Compound; Space group; Case; Method; Result
NiSi; -; slab model of the (001) surface, thickness of about 8 Å, with substitution of the outermost Ni by Co; DFT (PBEsol); work function φ 4.57 eV
Sc2Ir5P2; P4/mmm; Pt substituting for Ir (14-fold site), 1 in 20; r2SCAN meta-GGA; "unit-cell edge length a 4.013 Å; c-axis lattice parameter 8.425 Å; mean dopant-site bond length (CN = 14) 2.887 Å; per-atom volume change ΔV/V_0 0.259 %"